ruthenium (Ru) [Fm-3m], substitutional Ge solute on the Ru site at a coherent (111) twin boundary by RPBE on r2SCAN geometries (remark: not checked against measurements; the reference site may not be converged) -> ΔE_seg (site adjacent to the fault plane, nearest position, negative = segregation favored) 0.161 eV, minimum segregation energy among sites near the fault, negative if attractive -0.028 eV